We ran r2SCAN meta-GGA on Al2Ge2O7 (P-31m) and found that its E_f is -2.5 eV atom⁻¹.
When PdBe2 (Fddd, #70) is calculated with r2SCAN meta-GGA, the E_f is -0.4 eV atom⁻¹.